Relaxed structures from a DFT study of an adatom of W on free-standing monolayer WSe2 (2H) under 4% biaxial tension

They can include metastable forms and reference structures, such as a clean host or a free molecule. Learned potentials proposed many of the starting structures, and made any amorphous part.

A slab (Se72W37), relaxed in HSE06:
109
Lattice="20.5122 0 0 -10.2561 17.7641 0 0 0 19" pbc="T T F"
Se 8.164 16.555 7.566
Se 10.253 1.981 7.801
Se 13.663 1.98 7.784
Se 17.12 2 7.819
Se 8.552 4.937 7.808
Se 11.966 4.939 7.784
Se 15.389 4.931 7.791
Se -3.412 7.897 7.78
Se 0.008 7.878 7.817
Se 3.42 7.894 7.807
Se 6.842 7.888 7.801
Se 10.261 7.893 7.784
Se 13.676 7.896 7.776
Se 1.694 10.843 7.789
Se 5.1 10.824 7.781
Se 8.547 10.842 7.784
Se -5.123 10.86 7.78
Se -1.713 10.853 7.785
Se 11.965 10.862 7.791
Se 6.77 13.726 7.778
Se -3.43 13.832 7.817
Se -0.018 13.809 7.788
Se 3.379 13.793 7.774
Se 10.292 13.826 7.819
Se -1.709 16.779 7.806
Se 1.668 16.768 7.78
Se 5.017 16.764 7.778
Se 6.843 1.986 7.858
Se -1.687 4.921 7.851
Se 1.747 4.925 7.895
Se 5.142 4.933 7.858
Se -6.838 13.842 7.85
Se -5.117 16.814 7.894
Se 0.08 1.99 8.015
Se 3.439 1.985 7.983
Se -8.493 16.837 8.015
W 9.865 17.538 9.163
W 13.608 0.002 9.401
W 8.573 2.975 9.438
W 11.969 2.969 9.406
W 15.374 2.955 9.411
W -3.428 5.943 9.414
W 6.864 5.937 9.438
W 10.268 5.928 9.41
W 13.675 5.926 9.399
W -5.127 8.883 9.393
W -1.713 8.888 9.409
W 1.712 8.89 9.423
W 5.126 8.882 9.417
W 8.556 8.881 9.407
W 11.97 8.88 9.399
W -6.823 11.823 9.414
W -3.415 11.836 9.409
W -0.009 11.837 9.406
W 3.399 11.831 9.403
W 6.806 11.783 9.401
W 10.246 11.837 9.411
W 8.48 14.73 9.366
W -1.701 14.802 9.423
W 1.689 14.792 9.402
W 5.072 14.771 9.391
W 6.742 17.742 9.365
W -0.001 17.762 9.416
W -1.72 3.003 9.513
W 5.179 2.99 9.518
W 0.013 5.941 9.471
W 3.446 5.974 9.468
W -8.516 14.773 9.513
W -5.105 14.804 9.47
W -3.358 17.761 9.467
W 3.57 0.045 9.619
W 1.824 3.067 9.62
Se 17.051 1.948 11.036
Se 10.283 1.978 11.036
Se 13.659 1.975 11.025
Se 11.976 4.943 11.023
Se 15.372 4.938 11.02
Se 8.58 4.954 11.048
Se -3.43 7.915 11.023
Se -0.008 7.933 11.049
Se 6.855 7.916 11.037
Se 10.269 7.9 11.023
Se 13.679 7.897 11.013
Se -5.117 10.836 11.023
Se 5.103 10.842 11.031
Se 8.54 10.841 11.025
Se 11.963 10.843 11.02
Se -1.712 10.854 11.027
Se 1.697 10.863 11.03
Se 6.779 13.746 10.998
Se -3.389 13.79 11.049
Se 0 13.802 11.03
Se 3.39 13.8 11.022
Se 10.213 13.793 11.036
Se 1.686 16.762 11.031
Se 5.039 16.761 10.998
Se 6.917 1.983 11.088
Se -1.76 5.018 11.075
Se 5.176 4.998 11.089
Se 1.77 5.093 11.139
Se 3.431 7.949 11.06
Se -6.79 13.731 11.074
Se 8.268 16.616 11.103
Se -4.959 16.75 11.139
Se -1.656 16.761 11.06
Se 3.552 2.05 11.209
W 0.206 0.119 11.298
Se 0.018 2.505 11.434
Se -8.076 16.528 11.433

A slab (Se72W37), relaxed in HSE06:
109
Lattice="20.5122 0 0 -10.2561 17.7641 0 0 0 19" pbc="T T F"
Se 8.324 16.648 7.572
Se -3.423 7.935 7.737
Se -5.096 10.832 7.737
Se 10.203 1.971 7.839
Se 13.634 1.978 7.802
Se 17.071 2.045 7.786
Se -0.043 2.222 7.815
Se 11.91 4.917 7.799
Se 15.336 4.944 7.767
Se -1.737 5.034 7.794
Se 0.018 7.942 7.786
Se 3.431 7.901 7.836
Se 6.809 7.85 7.839
Se 10.214 7.855 7.799
Se 13.643 7.876 7.759
Se 8.53 10.818 7.803
Se 11.95 10.809 7.767
Se -1.672 10.877 7.763
Se 1.744 10.88 7.797
Se 5.141 10.855 7.814
Se -6.765 13.743 7.795
Se -3.369 13.808 7.786
Se 0.038 13.834 7.797
Se 3.451 13.835 7.808
Se 6.856 13.794 7.804
Se 10.307 13.761 7.787
Se -8.353 16.617 7.817
Se -1.698 16.785 7.837
Se 1.715 16.789 7.815
Se 5.118 16.804 7.804
Se 6.74 1.97 7.909
Se 5.077 4.851 7.908
Se 8.485 4.898 7.855
Se 1.705 4.979 7.871
Se -5.091 16.751 7.872
Se 3.261 1.882 8.093
W 10.213 17.741 8.864
W 13.673 0.015 9.428
W 17.117 0.06 9.369
W 11.933 2.961 9.431
W 15.346 2.983 9.402
W 10.221 5.901 9.436
W 13.637 5.92 9.39
W -0.019 6.018 9.439
W 17.036 5.996 9.369
W 11.945 8.85 9.39
W -1.712 8.916 9.38
W 1.713 8.922 9.425
W 5.133 8.896 9.448
W 8.531 8.854 9.431
W 15.376 8.877 9.36
W -3.39 11.822 9.38
W 6.85 11.833 9.428
W 10.257 11.799 9.403
W 13.711 11.755 9.37
W 0.027 11.858 9.404
W 3.443 11.862 9.427
W -5.054 14.739 9.44
W -1.672 14.786 9.425
W 1.739 14.815 9.427
W 5.162 14.823 9.418
W 8.611 14.793 9.369
W 0.015 17.761 9.448
W 8.504 2.939 9.485
W 18.704 3.11 9.452
W 6.797 5.894 9.485
W 3.407 5.956 9.487
W 12.045 14.643 9.453
W -3.394 17.736 9.487
W 5.043 2.911 9.567
W 1.555 3.151 9.649
W -6.749 17.534 9.65
Se 8.821 16.935 10.824
W 0.954 0.55 10.895
Se 13.659 1.99 11.039
Se 17.048 2.01 11.023
Se 11.949 4.937 11.038
Se 15.35 4.966 11.003
Se -1.819 5.114 11.025
Se -3.445 7.944 10.992
Se 10.25 7.88 11.038
Se 13.667 7.89 10.996
Se -0.026 7.984 11.037
Se -5.099 10.809 10.992
Se 8.553 10.833 11.04
Se 11.976 10.81 11.003
Se -1.693 10.865 11.008
Se 1.724 10.89 11.039
Se -6.737 13.631 11.025
Se -3.354 13.749 11.038
Se 0.037 13.812 11.039
Se 3.459 13.839 11.042
Se 6.899 13.847 11.013
Se 10.265 13.759 11.024
Se 5.186 16.815 11.013
Se 6.814 1.94 11.129
Se 10.251 1.965 11.071
Se 5.087 4.931 11.129
Se 8.529 4.924 11.085
Se 1.682 5.154 11.148
Se 6.828 7.894 11.071
Se 3.416 7.957 11.069
Se 5.142 10.879 11.057
Se -4.951 16.643 11.149
Se -1.657 16.744 11.069
Se 1.737 16.778 11.057
Se 3.253 1.878 11.238
Se -0.204 2.629 11.427
Se -8.081 16.273 11.428

A slab (Se72W37, charge -1, net moment 5 μB), relaxed in r2SCAN+rVV10:
109
Lattice="20.5869 0 0 -10.2934 17.8287 0 0 0 19" pbc="T T F"
Se 3.436 1.983 7.579
Se 6.881 1.984 7.557
Se 10.314 1.985 7.579
Se 13.752 1.982 7.639
Se -0.042 2.149 7.607
Se -1.743 5.026 7.625
Se 1.718 5.024 7.572
Se 5.159 4.965 7.559
Se 8.597 4.959 7.575
Se 12.026 4.952 7.612
Se -3.449 7.935 7.62
Se 3.433 7.95 7.564
Se 6.88 7.933 7.582
Se 10.306 7.928 7.61
Se 13.722 7.919 7.626
Se -0.013 7.951 7.589
Se -5.156 10.884 7.618
Se -1.729 10.893 7.591
Se 1.703 10.9 7.576
Se 5.141 10.896 7.587
Se 8.596 10.907 7.643
Se -3.43 13.844 7.59
Se -0.006 13.854 7.575
Se 3.422 13.856 7.61
Se -8.442 16.704 7.596
Se -5.077 16.8 7.556
Se -1.696 16.822 7.558
Se 1.704 16.825 7.585
Se 15.448 4.929 7.65
Se 11.994 10.903 7.654
Se -6.86 13.822 7.656
Se 6.875 13.882 7.717
Se 5.129 16.813 7.687
Se 17.189 1.903 7.784
Se 10.242 13.906 7.759
Se 8.692 16.912 8.056
W 0.478 0.255 9.19
W 5.167 2.981 9.174
W 8.588 2.972 9.186
W 12.007 2.968 9.227
W 1.731 3.068 9.2
W 6.871 5.943 9.188
W 10.297 5.94 9.217
W 13.727 5.941 9.248
W 0.003 6 9.225
W 3.451 5.979 9.182
W -1.719 8.932 9.223
W 1.713 8.93 9.196
W 5.145 8.911 9.194
W 8.582 8.903 9.228
W 12.008 8.905 9.249
W 15.435 8.92 9.244
W 6.829 11.833 9.25
W -3.429 11.877 9.223
W -0.01 11.883 9.203
W 3.407 11.865 9.211
W -5.11 14.843 9.225
W -1.712 14.849 9.195
W 1.686 14.841 9.211
W -6.752 17.788 9.183
W -3.39 17.823 9.177
W -0.013 17.822 9.191
W 3.361 17.815 9.247
W 15.434 2.972 9.3
W -1.699 3.13 9.3
W -3.443 5.98 9.26
W 10.294 11.874 9.304
W 13.742 11.851 9.265
W -8.529 14.797 9.319
W 5.075 14.817 9.292
W 6.691 17.736 9.447
W 8.507 14.769 9.46
Se 3.463 1.992 10.785
Se 6.873 1.984 10.795
Se 10.277 1.973 10.819
Se 8.572 4.943 10.815
Se 11.997 4.946 10.847
Se 1.762 5.032 10.825
Se 5.157 4.955 10.798
Se 3.436 7.936 10.812
Se 6.853 7.906 10.821
Se 0.012 7.966 10.839
Se 5.103 10.846 10.84
Se -1.71 10.904 10.84
Se 1.696 10.888 10.827
Se -3.402 13.86 10.837
Se -0.02 13.855 10.826
Se -5.053 16.84 10.824
Se -1.708 16.833 10.812
Se 1.641 16.819 10.837
Se 13.686 1.976 10.875
Se 17.173 2.006 10.929
Se 15.431 4.97 10.888
Se -1.713 5.09 10.902
Se 10.286 7.903 10.851
Se 13.724 7.918 10.867
Se -3.432 7.961 10.864
Se -5.121 10.883 10.871
Se 8.556 10.851 10.876
Se 12.023 10.863 10.892
Se 6.722 13.705 10.935
Se -6.779 13.814 10.888
Se 3.349 13.814 10.861
Se 4.901 16.773 10.95
Se 0.052 2.26 10.987
Se 10.316 13.818 10.976
Se -8.296 16.751 10.983
Se 7.919 16.463 11.405
W 9.998 17.644 11.444

A slab (Se72W37, charge -1, net moment 5 μB), relaxed in r2SCAN+rVV10:
109
Lattice="20.5869 0 0 -10.2934 17.8287 0 0 0 19" pbc="T T F"
Se 3.438 1.985 7.13
Se 6.864 1.981 7.116
Se 10.294 1.982 7.108
Se 13.723 1.981 7.116
Se 17.15 1.985 7.13
Se -1.718 4.952 7.127
Se 1.72 4.952 7.127
Se 5.148 4.954 7.116
Se 8.579 4.953 7.107
Se 12.009 4.953 7.107
Se 15.44 4.954 7.116
Se -3.43 7.926 7.109
Se 0.001 7.921 7.116
Se 3.432 7.927 7.109
Se 6.864 7.924 7.108
Se 10.294 7.923 7.107
Se 13.724 7.923 7.108
Se -5.144 10.894 7.109
Se -1.715 10.896 7.108
Se 1.716 10.896 7.108
Se 5.145 10.894 7.109
Se 8.578 10.894 7.116
Se 12.01 10.894 7.116
Se -6.864 13.864 7.127
Se -3.433 13.868 7.116
Se 0 13.867 7.107
Se 3.434 13.868 7.116
Se 6.865 13.864 7.127
Se 10.294 13.86 7.13
Se -5.145 16.842 7.127
Se -1.713 16.837 7.109
Se 1.714 16.837 7.109
Se 5.145 16.841 7.127
Se 0.001 1.958 7.221
Se -8.598 16.85 7.221
Se 8.598 16.85 7.221
W 6.876 -0.002 8.735
W 10.294 0 8.726
W 5.155 2.976 8.74
W 8.582 2.975 8.727
W 12.005 2.974 8.727
W 15.432 2.976 8.74
W 0.001 5.948 8.743
W 6.867 5.945 8.727
W 10.294 5.943 8.725
W 13.721 5.945 8.727
W -3.436 5.956 8.735
W 3.437 5.956 8.735
W -5.146 8.914 8.726
W -1.716 8.918 8.728
W 1.718 8.918 8.728
W 5.147 8.915 8.726
W 8.579 8.91 8.727
W 12.009 8.91 8.727
W -6.853 11.875 8.735
W -3.428 11.883 8.728
W 0.001 11.886 8.726
W 3.429 11.883 8.728
W 6.855 11.875 8.735
W 10.294 11.877 8.74
W -5.142 14.855 8.743
W -1.711 14.857 8.728
W 1.712 14.857 8.728
W 5.143 14.855 8.743
W 3.418 17.827 8.735
W 3.476 0.026 8.764
W 17.111 0.025 8.764
W 1.76 2.998 8.764
W 18.827 2.997 8.764
W 8.578 14.806 8.764
W 12.01 14.806 8.764
W 0 0 8.879
Se 10.294 1.982 10.345
Se 8.581 4.955 10.345
Se 12.006 4.954 10.345
Se -3.433 7.934 10.349
Se 0.001 7.936 10.349
Se 3.434 7.935 10.349
Se 6.864 7.924 10.345
Se 10.294 7.92 10.345
Se 13.724 7.923 10.345
Se -5.138 10.888 10.349
Se -1.713 10.897 10.346
Se 1.714 10.897 10.346
Se 5.14 10.888 10.349
Se -3.421 13.861 10.349
Se 0 13.865 10.346
Se 3.422 13.861 10.349
Se -1.705 16.836 10.349
Se 1.706 16.836 10.349
Se 3.463 2 10.385
Se 6.877 1.984 10.351
Se 13.71 1.984 10.351
Se 17.124 1.999 10.385
Se 0.001 2.102 10.434
Se -1.729 4.987 10.367
Se 1.73 4.987 10.367
Se 5.157 4.964 10.351
Se 15.431 4.964 10.351
Se 8.574 10.881 10.351
Se 12.015 10.881 10.351
Se -6.839 13.837 10.367
Se 6.841 13.838 10.367
Se 10.294 13.83 10.385
Se -8.473 16.778 10.434
Se -5.11 16.834 10.367
Se 5.11 16.834 10.367
Se 8.473 16.778 10.434
W 0 0 11.893

A slab (Se72W37, charge -2, net moment 4 μB), relaxed in r2SCAN+rVV10:
109
Lattice="20.5869 0 0 -10.2934 17.8287 0 0 0 19" pbc="T T F"
Se 3.438 1.986 7.126
Se 6.863 1.983 7.113
Se 10.294 1.983 7.104
Se 13.725 1.983 7.113
Se 17.15 1.986 7.126
Se -1.717 4.951 7.125
Se 1.718 4.951 7.125
Se 5.148 4.954 7.113
Se 8.579 4.954 7.103
Se 12.009 4.954 7.103
Se 15.44 4.954 7.113
Se -3.431 7.927 7.106
Se 0 7.922 7.113
Se 3.432 7.926 7.106
Se 6.863 7.925 7.104
Se 10.294 7.924 7.103
Se 13.724 7.925 7.104
Se -5.145 10.896 7.106
Se -1.715 10.897 7.105
Se 1.715 10.897 7.105
Se 5.146 10.896 7.106
Se 8.578 10.896 7.113
Se 12.009 10.896 7.113
Se -6.865 13.867 7.125
Se -3.434 13.87 7.113
Se 0.001 13.868 7.105
Se 3.435 13.87 7.113
Se 6.866 13.867 7.125
Se 10.294 13.861 7.126
Se -5.147 16.843 7.125
Se -1.714 16.839 7.106
Se 1.715 16.839 7.106
Se 5.148 16.843 7.125
Se 0.001 1.958 7.218
Se -8.598 16.851 7.218
Se 8.599 16.851 7.218
W 6.874 0 8.729
W 10.294 0.003 8.72
W 13.714 0 8.729
W 5.153 2.976 8.735
W 8.583 2.975 8.721
W 12.006 2.976 8.721
W 15.435 2.977 8.735
W 0 5.949 8.738
W 6.867 5.946 8.721
W 10.294 5.944 8.719
W 13.721 5.947 8.721
W -3.435 5.955 8.729
W 3.436 5.954 8.729
W -5.147 8.915 8.72
W -1.716 8.919 8.722
W 1.717 8.919 8.722
W 5.148 8.915 8.72
W 8.578 8.91 8.721
W 12.009 8.911 8.721
W -6.855 11.878 8.729
W -3.428 11.885 8.722
W 0 11.887 8.72
W 3.429 11.885 8.722
W 6.856 11.878 8.729
W 10.294 11.88 8.735
W -5.142 14.856 8.738
W -1.712 14.858 8.722
W 1.713 14.858 8.723
W 5.143 14.856 8.738
W 3.475 0.031 8.759
W 17.113 0.031 8.759
W 1.763 2.995 8.759
W 18.825 2.995 8.759
W 8.583 14.806 8.759
W 12.005 14.806 8.759
W 0.001 0 8.872
Se 6.877 1.986 10.343
Se 10.294 1.984 10.337
Se 13.711 1.986 10.343
Se 5.157 4.964 10.343
Se 8.582 4.956 10.336
Se 12.006 4.956 10.336
Se 15.431 4.965 10.343
Se -3.434 7.935 10.34
Se 0 7.936 10.341
Se 3.434 7.935 10.34
Se 6.863 7.925 10.337
Se 10.294 7.921 10.336
Se 13.724 7.925 10.337
Se -5.14 10.889 10.34
Se -1.713 10.898 10.338
Se 1.714 10.898 10.338
Se 5.14 10.889 10.34
Se 8.574 10.882 10.343
Se 12.014 10.883 10.343
Se -3.421 13.863 10.341
Se 0.001 13.866 10.338
Se 3.422 13.863 10.341
Se -1.705 16.838 10.34
Se 1.707 16.838 10.34
Se 3.464 2.001 10.38
Se 17.124 2.001 10.38
Se 0.001 2.101 10.426
Se -1.729 4.986 10.359
Se 1.73 4.986 10.359
Se -6.841 13.84 10.359
Se 6.842 13.84 10.359
Se 10.294 13.83 10.38
Se -8.474 16.78 10.426
Se -5.111 16.835 10.359
Se 5.113 16.835 10.359
Se 8.475 16.78 10.426
W 0 0.001 11.897

A slab (Se72W37, charge -2, net moment 2 μB), relaxed in r2SCAN+rVV10:
109
Lattice="20.5869 0 0 -10.2934 17.8287 0 0 0 19" pbc="T T F"
Se -0.025 2.299 7.544
Se 8.29 16.7 7.543
Se 17.133 1.994 7.595
Se -1.718 5.258 7.552
Se 4.88 16.687 7.551
Se 10.28 1.973 7.726
Se 13.694 1.96 7.683
Se 8.589 4.94 7.74
Se 12.014 4.949 7.721
Se 1.761 5.023 7.704
Se 15.443 4.989 7.683
Se 3.462 7.935 7.717
Se 6.886 7.91 7.734
Se 10.309 7.921 7.74
Se 13.725 7.939 7.726
Se -3.442 8.019 7.7
Se 0.032 8.019 7.697
Se -5.13 10.914 7.748
Se -1.711 10.926 7.723
Se 1.715 10.896 7.712
Se 5.153 10.863 7.717
Se -0.025 13.848 7.723
Se 3.365 13.791 7.696
Se 6.824 13.793 7.704
Se -1.723 16.815 7.748
Se 1.627 16.8 7.7
Se 3.456 1.879 7.828
Se 6.87 1.958 7.766
Se 5.168 4.92 7.75
Se 8.617 10.893 7.75
Se 12.033 10.901 7.766
Se -6.81 13.851 7.838
Se -3.419 13.86 7.771
Se 10.394 13.897 7.828
Se -5.107 16.801 7.838
Se -8.494 16.789 7.99
W 19.123 0.844 9.072
W 15.442 2.97 9.244
W -1.676 3.409 9.187
W 6.503 17.576 9.187
W 1.755 3.047 9.31
W 12.013 2.954 9.325
W 10.309 5.934 9.349
W 13.741 5.949 9.325
W -3.405 6.037 9.291
W -0.002 6.048 9.295
W 3.458 5.972 9.34
W -5.144 8.935 9.348
W 1.745 8.939 9.335
W 5.165 8.904 9.346
W -1.702 8.961 9.332
W 3.424 11.848 9.335
W 6.851 11.848 9.34
W 0.008 11.881 9.349
W 1.682 14.822 9.332
W 5.055 14.806 9.295
W 8.532 14.787 9.311
W -0.016 17.816 9.348
W 3.362 17.759 9.291
W 5.172 2.95 9.392
W 8.591 2.962 9.364
W 6.879 5.935 9.357
W 8.593 8.904 9.357
W 12.024 8.907 9.364
W -6.819 11.841 9.403
W -3.403 11.879 9.377
W 10.325 11.875 9.393
W -5.071 14.813 9.449
W -1.696 14.836 9.377
W -3.371 17.813 9.403
W -8.427 14.802 9.556
W -6.74 17.727 9.555
W -9.792 17.534 9.927
Se 17.281 1.908 10.728
Se 13.768 1.954 10.893
Se 0.023 2.112 10.887
Se 12.04 4.935 10.946
Se 15.485 4.928 10.893
Se 1.718 5.013 10.929
Se -3.424 7.965 10.948
Se 0.024 7.979 10.947
Se 3.395 13.818 10.947
Se 6.811 13.835 10.929
Se 1.683 16.812 10.948
Se 8.472 16.752 10.888
Se 3.433 2.022 11.016
Se 6.898 1.985 11.007
Se 10.319 1.975 10.966
Se 8.599 4.949 10.973
Se 5.159 4.959 10.976
Se -1.707 5.147 10.967
Se 3.449 7.934 10.965
Se 6.878 7.915 10.972
Se 10.307 7.908 10.974
Se 13.743 7.904 10.966
Se -5.102 10.861 11.002
Se -1.687 10.893 10.982
Se 1.725 10.89 10.968
Se 5.147 10.875 10.965
Se 8.578 10.882 10.976
Se 12.024 10.862 11.007
Se -3.355 13.823 11.032
Se 0.016 13.843 10.982
Se 10.259 13.845 11.017
Se 4.982 16.734 10.967
Se -1.664 16.817 11.002
Se -6.729 13.733 11.091
Se -4.965 16.79 11.091
Se -8.106 16.566 11.457

A slab (Se72W37, charge -2, net moment 8 μB), relaxed in r2SCAN+rVV10:
109
Lattice="20.5869 0 0 -10.2934 17.8287 0 0 0 19" pbc="T T F"
Se 3.434 1.983 7.117
Se 6.863 1.982 7.098
Se 10.294 1.982 7.091
Se 13.725 1.982 7.098
Se 17.153 1.982 7.117
Se -1.717 4.95 7.108
Se 1.718 4.95 7.109
Se 5.148 4.952 7.098
Se 8.579 4.953 7.091
Se 12.009 4.953 7.091
Se 15.439 4.952 7.098
Se -3.431 7.924 7.093
Se 0.001 7.92 7.097
Se 3.432 7.924 7.093
Se 6.864 7.924 7.091
Se 10.294 7.924 7.091
Se 13.725 7.923 7.091
Se -5.146 10.895 7.093
Se -1.715 10.895 7.091
Se 1.716 10.895 7.091
Se 5.147 10.895 7.093
Se 8.58 10.895 7.098
Se 12.009 10.895 7.098
Se -6.865 13.866 7.109
Se -3.434 13.869 7.097
Se 0.001 13.867 7.091
Se 3.435 13.869 7.097
Se 6.866 13.866 7.108
Se 10.294 13.864 7.117
Se -5.147 16.841 7.109
Se -1.715 16.838 7.092
Se 1.715 16.838 7.092
Se 5.148 16.841 7.108
Se 0.001 1.96 7.182
Se -8.596 16.849 7.182
Se 8.597 16.849 7.182
W 3.462 0.014 8.742
W 6.872 0.001 8.714
W 10.294 0 8.707
W 13.715 0.001 8.714
W 17.126 0.014 8.742
W 1.743 2.991 8.742
W 5.158 2.977 8.721
W 8.581 2.973 8.708
W 12.007 2.973 8.708
W 15.43 2.977 8.721
W 18.845 2.99 8.742
W 0.001 5.946 8.721
W 6.866 5.945 8.708
W 10.294 5.943 8.705
W 13.722 5.944 8.708
W -3.437 5.95 8.714
W 3.438 5.95 8.714
W -5.146 8.914 8.707
W -1.716 8.916 8.708
W 1.717 8.916 8.708
W 5.148 8.914 8.707
W 8.578 8.911 8.708
W 12.01 8.911 8.708
W -6.858 11.877 8.714
W -3.429 11.884 8.708
W 0.001 11.886 8.706
W 3.43 11.884 8.708
W 6.859 11.877 8.714
W 10.294 11.874 8.721
W 8.575 14.824 8.742
W 12.013 14.824 8.742
W -5.143 14.856 8.721
W -1.713 14.857 8.708
W 1.714 14.857 8.708
W 5.145 14.856 8.721
W 0 0 8.821
Se 6.875 1.984 10.33
Se 10.294 1.982 10.323
Se 13.712 1.984 10.33
Se -1.727 4.982 10.343
Se 1.728 4.982 10.343
Se 5.156 4.962 10.33
Se 8.581 4.954 10.322
Se 12.007 4.954 10.322
Se 15.432 4.962 10.33
Se -3.433 7.932 10.325
Se 0.001 7.933 10.327
Se 3.434 7.932 10.325
Se 6.863 7.924 10.323
Se 10.294 7.921 10.322
Se 13.725 7.923 10.323
Se -5.14 10.889 10.325
Se -1.713 10.896 10.322
Se 1.715 10.896 10.322
Se 5.142 10.889 10.325
Se 8.575 10.883 10.33
Se 12.013 10.883 10.33
Se -6.842 13.842 10.343
Se 6.843 13.842 10.343
Se -3.423 13.862 10.327
Se 0.001 13.865 10.322
Se 3.424 13.862 10.326
Se -5.115 16.834 10.343
Se -1.707 16.836 10.325
Se 1.708 16.836 10.325
Se 5.116 16.834 10.342
Se 3.457 1.996 10.355
Se 17.131 1.996 10.355
Se 0.001 2.086 10.414
Se 10.294 13.838 10.356
Se -8.486 16.786 10.414
Se 8.487 16.786 10.414
W 0 0 11.909

A slab (Se72W37, charge -2), relaxed in HSE06:
109
Lattice="20.5122 0 0 -10.2561 17.7641 0 0 0 19" pbc="T T F"
Se 8.182 16.566 7.499
Se 10.235 1.976 7.839
Se 13.659 1.977 7.807
Se 17.129 2.016 7.835
Se 11.948 4.931 7.817
Se 15.379 4.934 7.809
Se -3.416 7.913 7.792
Se 0.008 7.922 7.828
Se 3.425 7.911 7.844
Se 6.829 7.874 7.839
Se 10.245 7.881 7.817
Se 13.664 7.888 7.799
Se -5.111 10.848 7.792
Se 5.109 10.834 7.802
Se 8.543 10.84 7.807
Se -1.697 10.862 7.795
Se 1.707 10.858 7.802
Se 11.963 10.851 7.809
Se 6.76 13.73 7.759
Se -3.39 13.809 7.828
Se 0.001 13.812 7.802
Se 3.381 13.794 7.781
Se 10.312 13.826 7.836
Se -1.691 16.774 7.844
Se 1.682 16.771 7.802
Se 5.015 16.752 7.759
Se 6.799 1.967 7.92
Se 5.104 4.903 7.92
Se 8.521 4.919 7.86
Se -1.695 4.979 7.869
Se 1.725 5.005 7.891
Se -6.791 13.805 7.869
Se -5.058 16.755 7.891
Se 0.039 2.112 8.019
Se -8.406 16.741 8.019
Se 3.356 1.936 8.115
W 9.937 17.578 9.051
W 8.449 14.756 9.332
W 6.748 17.702 9.332
W 11.962 2.96 9.435
W 15.373 2.955 9.421
W 10.251 5.918 9.445
W 13.667 5.921 9.421
W -3.443 5.971 9.427
W -5.128 8.881 9.407
W -1.714 8.911 9.422
W 1.71 8.922 9.445
W 5.132 8.902 9.447
W 8.545 8.878 9.435
W 11.962 8.874 9.421
W -6.806 11.796 9.427
W -3.396 11.823 9.422
W 0.007 11.846 9.421
W 3.407 11.841 9.418
W 6.809 11.811 9.414
W 10.246 11.835 9.421
W -1.673 14.783 9.445
W 1.703 14.793 9.418
W 5.079 14.774 9.384
W 0.02 17.756 9.447
W 3.378 17.754 9.414
W 8.551 2.953 9.486
W -1.74 3.073 9.538
W 6.834 5.928 9.485
W 0.013 6.012 9.495
W 3.419 5.998 9.51
W -8.464 14.72 9.538
W -5.042 14.768 9.495
W -3.352 17.725 9.51
W 5.132 2.962 9.579
W 1.707 3.243 9.701
W -6.593 17.62 9.701
W 1.119 0.644 10.596
Se 8.486 16.741 10.902
Se 17.06 1.915 11.018
Se 13.672 1.965 11.038
Se 11.97 4.935 11.048
Se 15.371 4.934 11.034
Se -3.435 7.931 11.037
Se 10.26 7.898 11.048
Se 13.674 7.894 11.03
Se -5.105 10.822 11.037
Se 11.959 10.844 11.034
Se -1.697 10.862 11.043
Se 8.538 10.857 11.038
Se 3.41 13.811 11.03
Se 6.798 13.798 11.001
Se 10.189 13.816 11.017
Se 5.093 16.751 11.001
Se 6.884 1.956 11.135
Se 10.282 1.966 11.071
Se 8.559 4.941 11.084
Se 5.137 4.982 11.135
Se -1.773 5.082 11.088
Se 6.844 7.92 11.071
Se -0.016 7.988 11.074
Se 3.431 7.984 11.086
Se 1.709 10.885 11.051
Se 5.117 10.872 11.05
Se -6.741 13.686 11.088
Se -3.346 13.755 11.074
Se 0.026 13.801 11.051
Se -1.625 16.742 11.086
Se 1.718 16.758 11.05
Se 3.443 1.987 11.236
Se 1.731 5.213 11.222
Se -4.875 16.655 11.223
Se -0.08 2.585 11.5
Se -8.055 16.401 11.501
